Calculations on Sc4TiPd5 [P4/mmm] with DFT (r2SCAN) yield a maximum ρλ over the transport axes of 14.6 ×10⁻¹⁶ Ω m² and a spin polarisation of the current of -8 %.
With DFT (r2SCAN), we obtain for Ni$_2$Co [I4$_1$/amd] a maximum ρλ over the transport axes of 9.49 ×10⁻¹⁶ Ω m² and a spin polarisation of the current of 65 %.
Calculations on Ag8Zn3Ga2 [C2/m] with DFT (r2SCAN) yield a maximum ρλ over the transport axes of 18.1 ×10⁻¹⁶ Ω m².
With r2SCAN+rVV10, we obtain for Bi$_3$Y$_6$Sb$_2$Se [C2/m] a maximum ρλ over the transport axes of 47.5 ×10⁻¹⁶ Ω m².
With DFT (r2SCAN), we obtain for NiSr$_2$Ge$_3$ [Pmm2] a maximum ρλ over the transport axes of 34.8 ×10⁻¹⁶ Ω m².
Calculations on AuPd$_4$Y$_5$ [P4/mmm] with DFT (r2SCAN) yield a maximum ρλ over the transport axes of 11.6 ×10⁻¹⁶ Ω m².
Calculations on CuTc$_2$Zr$_3$ [P4/mmm] with DFT (r2SCAN) yield a maximum ρλ over the transport axes of 11.0 ×10⁻¹⁶ Ω m².
With DFT (r2SCAN), we obtain for TaIrCu [Imm2] a maximum ρλ over the transport axes of 34.7 ×10⁻¹⁶ Ω m².